Calculated properties

Formula	Space group	Functional	Heat of formation [eV per atom]	measured
WCo₁₀B₃	Fm3̄m	r2SCAN meta-GGA	-0.10	-
InGa₂NpCl₆	R3	r2SCAN+rVV10	-1.44	-
La₃RuGa₂	Pnma	r2SCAN meta-GGA	-0.54	-
Cs₂PbI₄	C2/m	r2SCAN+rVV10	-1.35	-
TiNbGe2Sb2	P4mm	r2SCAN meta-GGA	-0.41	-
SrMn2CrF8	Cmmm	r2SCAN+U	-3.15	-
W-phase YMgZn₂	-	r2SCAN meta-GGA	-0.36	-
arsenic trioxide	P2₁	r2SCAN+rVV10	-1.29	As4O6 (monoclinic, P21/c): formation enthalpy = -313 kcal/mol (298 K)
CrFe2Ni	I-4m2	r2SCAN meta-GGA	0.08	-
ScFeB₂	Pnma	r2SCAN meta-GGA	-0.59	-
ZrCoSn	F-43m	r2SCAN meta-GGA	-0.42	-
Ca₂Ag₂Au₁₅	R3̄m	r2SCAN meta-GGA	-0.28	-
Mg₃Zr₂Cu₄	P3̄m1	r2SCAN meta-GGA	-0.09	-
C₁₂H₁₃Br₂N₃Pd	P1̄	r2SCAN+rVV10	-0.07	-
Fr₂AgPuBr₆	Fm3̄m	r2SCAN+U	-1.74	-
Sr₅Al₅Sn	P6̄m2	r2SCAN meta-GGA	-0.42	-
C₁₂H₁₂NaO₁₂Yb	C222₁	r2SCAN+rVV10	-0.95	-
C13H14N2O3	P-1	r2SCAN+rVV10	-0.20	-
Hf₂MnFe₅B₂	P4/mbm	r2SCAN meta-GGA	-0.22	-
RbYP₄O₁₂	P2₁/c	r2SCAN meta-GGA	-2.67	-
Ti₅W	P6̄2m	r2SCAN meta-GGA	0.13	-
Zr2CoRu5B2	P4/mbm	r2SCAN meta-GGA	-0.53	-
BaAu2SnS4	I222	r2SCAN+rVV10	-0.87	-
Ti6InBi	Amm2	r2SCAN meta-GGA	-0.18	-
Pu₂H₂IBr₃	P3m1	r2SCAN+rVV10	-1.46	-
YZnGa	Immm	r2SCAN meta-GGA	-0.64	-
K₂Li₂IrO₄	C2/m	r2SCAN meta-GGA	-1.53	-
Rb₂SrAg₂H₆	R3̄m	r2SCAN meta-GGA	-0.22	-
Bi₄CoFe₃O₈(AsO₄)₄	P1̄	r2SCAN+U	-1.33	-
La₃O₄Br	Cmcm	r2SCAN meta-GGA	-3.55	-
La₂PtCuAu	P2₁/m	r2SCAN meta-GGA	-0.79	-
BaIn₂Sb₂	P6₃/mmc	r2SCAN+rVV10	-0.66	-